Computed values

| compound | space group | case | functional | remark | result | experiment |
|---|---|---|---|---|---|---|
| interstitial Li atom in porous organosilicate glass (SiCOH) with two methyls per three Si atoms | - | ensemble mean over amorphous models, lowest-energy site in each | r2SCAN+rVV10 on r2SCAN geometries | not checked against measurements; the glass is a bond-switching model | E(+/0) - E_VBM 5.42 eV | - |
| P_Se point defect in unsupported puckered 2D GeSe | - | - | r2SCAN+rVV10+SOC | depends on the cell's size; such values missed their lab check | E(+/0) - E_VBM -0.11 eV; E_CBM - E(+/0) 1.68 eV; position of the +1/0 defect transition level relative to E_vac -5.08 eV | - |
| zinc-blende ZnS | - | P on the S site (P_S), ground-state structure at each charge state q | HSE06 | not checked against measurements | E(0/−) - E_VBM 0.85 eV; pressure coefficient of ε(0/-1) − EV -7 meV/GPa; pressure coefficient of the depth of the (0/-1) charge transition level below the conduction band edge 71 meV/GPa | ZnS (phase not stated): defect level above the valence band = 550 meV, or 0.55 eV (for P, acceptor) |
| rhombohedral MoS₂ | - | Y on the Mo site (Y_Mo) | r2SCAN+rVV10 with HSE06 band edges | a charge may not be stable; an unsure finite-size correction; less sure for a partly filled d or f shell; this method missed its lab check | E(2−/3−) - E_VBM 1.31 eV; E_CBM - E(2−/3−) 0.11 eV | - |
| 4H-SiC | P63mc | K on C's site, on the 2b site with 4 Si neighbours at a mean 1.88 Å | DD-RSH-CAM | a lower state may be missing; an unsure finite-size correction | E(5+/4+) - E_VBM 0.64 eV; E_CBM - E(5+/4+) 2.70 eV | - |
| Ta on W's site in free-standing monolayer 2H-WTe2 | - | - | dielectric-dependent range-separated hybrid r2SCAN | such values missed their lab check | E(0/−) - E_VBM 0.67 eV; E_CBM - E(0/−) 1.23 eV; position of the 0/-1 defect transition level relative to E_vac -4.53 eV | - |
| α-quartz SiO₂ | P3₂21, no. 154 | Ag on the Si site (Ag_Si), ground-state structure at each charge state q | HSEsol | not checked against measurements | E(−/2−) - E_VBM 4.70 eV | - |
| an extra Fe atom in amorphous SiO2 | - | mean over cells' lowest sites | r²SCAN | not checked against measurements; a learned potential made the glass | E(2+/+) - E_VBM 2.57 eV; E(+/0) - E_VBM 3.52 eV; E(0/−) - E_VBM 5.24 eV | - |